## Ga2SSe2 in No. 109
DFT-HSE06 results
cell length a: 7.022 Å
unit-cell edge length c: 11.36 Å

## Ca2CdAsBi in Cmc21, (100) surface, 8.9 Å film
HISS+SOC results
electron affinity: 3.2 eV

## Pt3Bi2Se2 in No. 199, P replacing Se, site fraction 1/8
DFT-HSE06 results
density of states within about 0.4 eV of the Fermi energy: 0.229 states/eV per atom

## ordered Cd0.4Hg0.6Te (100) in No. 44, film thickness 6.9 Å
MACE-MPA-0 (machine-learned potential) results
surface energy per unit area: 0.1 J/m^2

## SrMg2Pt (11-20) in No. 160, film thickness 6.9 Å
DFT-PBEsol results
density of states within about 0.2 eV of the Fermi energy: 0.528 states/eV per atom

## 2H-AgNiO2 in P63/mmc, neutral F interstitial, 32-atom cell
DFT-r2SCAN results
total magnetization of the cell: 9 μB

## Hf3Mn2Ir in No. 123, Mo replacing Hf (next to 6 Hf and 8 Mn), dopant: Mo, 16.7%
r2SCAN+rVV10 results
density of states within about 0.4 eV of the Fermi energy: 0.352 states/eV per atom
total magnetization of the cell: 0.000 μB
maximum site-projected spin moment: 0.000 μB

## Rb3LiAg2BiSb in No. 6
MACE-MPA-0 (machine-learned potential) results
remark: doubtful: it relaxed to a cell whose proportions differ from the given one's by over 8%
mixing energy relative to Rb3LiAg2Bi2 and Rb3LiAg2Sb2 in the Pm structure: 0.410 meV atom⁻¹

## Zn2CdO3 in Cmc21
DFT-PBEsol results
bulk modulus: 131 GPa

## NiAs-type BaO, W replacing Ba, site fraction 1/18
DFT-r2SCAN results
cell length a: 3.753 Å
unit-cell edge length c: 6.526 Å
avg. dopant–NN distance (6 neighbors): 2.175 Å
atomic volume change ΔΩ/Ω0: -3.129 %

## MgIr8, (110) slab, parent-cubic {100} orientation, with a thickness of about 12 Å
DFT-HSE06 results
vacuum work function: 5.4 eV

## V2Sn2S5Se3 in Cm, sheet, 2 layers
rVV10 results
vacuum work function: 5.8 eV

## Ba5AgZn4 (101) in No. 123, film thickness 11.8 Å
HSEsol results
density of states within about 0.2 eV of the Fermi energy: 0.719 states/eV per atom

## VW2B2 in No. 127, neutral H in an interstitial position, pure-element reservoirs, 30-atom supercell
rev-vdW-DF2 results
remark: doubtful: it includes the strain energy of another functional's geometry
E_form: 0.8 eV

## α-Ti3AlC2
DFT-r2SCAN results
density of states within about 0.4 eV of the Fermi energy: 0.300 states/eV per atom

## MgScPt, (001) slab, ~8 Å thick, indexed on the ordered crystal's axes, outermost Sc replaced by Hf
BLYP results
density of states within about 0.2 eV of the Fermi energy: 0.850 states/eV per atom